Task: estimate the HSEsol result for an isolated sheet of ordered TiS0.5Te0.5Se (remark: doubtful: it includes the strain energy of another functional's geometry).
Answer: ΔE_mix vs. isostructural 2D Ti2SSe3 and 2D Ti2STe3 -6.094 meV atom⁻¹